Simulation summary

BaAu4Sn6 in P-6m2 by r2SCAN → cell volume per atom 25 Å³/atom
Ti4PdZn in P4/mmm by r2SCAN → ε″ (interband, 3 eV) 12, ε″ (interband, 5 eV) 7.9
ScMgZnSn in Pmmm by r2SCAN → magnitude of C_Q(Mg) 3.64 MHz, highest-frequency Mg NQR line 0.997 MHz, zz component of the Zn electric-field-gradient tensor in its principal axis system -3.69 ×10²¹ V/m², quadrupole asymmetry parameter for zinc 0.74, magnitude of C_Q(Zn) 10.9 MHz, highest-frequency Zn NQR line 3.01 MHz
TmPd2Si2 in I4/mmm, tetragonal by r2SCAN → ε″ (interband, 3 eV) 7.6, ε″ (interband, 5 eV) 7.7
Nb2Co3Ru3 in Pmmm by r2SCAN → average Bader volume per Nb atom 12.2 Å³, average Bader volume per Co atom 12.0 Å³, average Bader volume per Ru atom 15.9 Å³
ZnIr2S4 in Fd-3m, cubic by r2SCAN + SOC → hole-band spin splitting 0.00 meV, spin-splitting parameter α of the valence band 0.00 eV Å, magnitude of the conduction-band spin splitting 0.00 meV, spin-splitting strength α in the conduction band 0.00 eV Å
ZrNbB2 in Amm2 by r2SCAN → real relative permittivity (n² − k²) at 633 nm 5.8, imaginary part of the relative permittivity at 633 nm 19
NaFeGe2O6 in C2/c by r2SCAN+U → K/μ 1.77, longitudinal speed of sound 5.92 km/s, shear wave velocity 3.36 km/s, mean sound speed 3.74 km/s, Θ_D 489 K, κ_min 1.4 W/m-K